[r2SCAN+D3(BJ)] monoclinic InAl7P3As5 (Cm), neutral As vacancy defect (v_As) (site 3 of 5), relative to the pure elements, supercell of 48 atoms (remark: doubtful: it includes the strain energy of another functional's geometry): formation energy = 4.8 eV